Calculated properties

MACE-MPA-0 (machine-learned potential) run on ordered ScTa0.5Nb0.5O4 in P2 finished: energy of mixing from ScTaO4 and ScNbO4 in the Pnc2 structure = 0.028 meV/atom
r²SCAN run on PtCu5 in C2/m finished: mean distance from Cu to its 12 nearest neighbours = 2.585 Å
r²SCAN run on Na2Ga2GeSe6 in Fdd2 finished: calculated widest gap near the Fermi level = 2.326 eV, calculated gap between filled and empty levels = 2.326 eV
GGA-PBEsol run on La2Ti13Se12 in C2/m, well-separated dopants finished: density of states within about 0.4 eV of the Fermi level = 0.750 states/eV per atom, interaction energy of the pair (negative for attraction) = -1.309 eV
HSE run on GaAlCl4 in P21/c, (001) surface, 4.7 Å film finished: electron affinity = 2.1 eV
HSE run on Ba3CaRu2O9 in P-3m1, copper atom occupying a ruthenium lattice site, 25% Cu substitution (remark: doubtful: the cells may be in different spin or electronic states, so their differences needn't come from the stated change) finished: density of states within about 0.4 eV of the Fermi level = 0.040 states/eV per atom
v2-sregTM run on cobalt diselenide in Fd-3m, (001) surface plane, 9.6 Å thick layer finished: work function = 5.4 eV
r²SCAN+D3(BJ)-ATM+SOC run on BeCdGe2P4 in I-4, copper atom occupying a cadmium lattice site, 1-in-5 replacement finished: substitution energy = 0.4 eV
TM run on V2GaC in R3m, (11-20) surface plane, 5.8 Å thick layer finished: work function = 3.7 eV
mBEEF run on Pd5Se2 in C2/c, (001) surface, 8.2 Å film (remark: doubtful: it includes the strain energy of another functional's geometry) finished: surface energy = 0.7 J/m²
MS1 run on RbGeSbBr6 in P312, neutral lithium interstitial, 27-atom simulation cell finished: net spin moment of the cell = 0.999 μB
GGA-PBEsol run on FeNi3P2 in C2/c, (001) surface plane, 10.3 Å thick layer finished: surface energy = 1.8 J/m²
N12 run on Zn7SeTe6 in R3m finished: calculated widest gap near the Fermi level = 0.828 eV, calculated gap between filled and empty levels = 0.828 eV
r²SCAN run on kesterite Cu2ZnGeS4 in I-4, Mn substituting for Cu (site 1 of 2), 1 in 8 finished: substitution energy = 0.0 eV
r²SCAN+rVV10 run on Cu2ZrSSeTe in P-1, neutral selenium antisite on the copper site (next to 1 Cu, 2 S, 2 Se and 2 Zr), 24-atom simulation cell (remark: doubtful: the moment doesn't fit the electron count, so bands are partly filled on this k-mesh) finished: net spin moment of the cell = 0.708 μB, largest spin moment on one atom = 0.250 μB
r²SCAN run on RbKAgP in P21/m, neutral K vacancy, 32-atom cell, from the pure elements finished: defect formation energy = 1.5 eV